DFT-PBE gives a nanosheet of BN (-1.5% biaxial strain in its plane) an IP of 5.76 eV.
rVV10 gives a nanosheet of MoS6W2 an IP of 5.90 eV.